formula & space group & system & functional & remark & ¹⁷⁷Hf Fermi contact hyperfine interaction [MHz] & dipolar ¹⁷⁷Hf hyperfine coupling constant T (A∥ = a$_{iso}$ + 2T) [MHz] \\
\hline
m-hafnium oxide & - & pair made of La at the Hf position and Zr at the Hf position, charge 0, spin 1/2, about C1 symmetry, nucleus: Hf with 7 O at 2.02 to 2.46 Å, 2.04 Å from the atom with the most spin & HSE & the isotropic part lacks core polarization & -22.6 & -0.96 \\
HZO & Pc & pair made of F at the O position and Ga at the Hf position, polar orthorhombic phase, Hf and Zr in alternate (001) planes, charge -1, spin 1/2, on the O site with 2 Hf and 1 Zr at a mean 2.11 Å, about C1 symmetry, nucleus: Hf with 7 O at 2.04 to 2.26 Å, 3.5 Å from the atom with the most spin & PBEsol on HSE06 geometries & this charge is never the stable one; the isotropic part lacks core polarization & 6.15 & 0.59 \\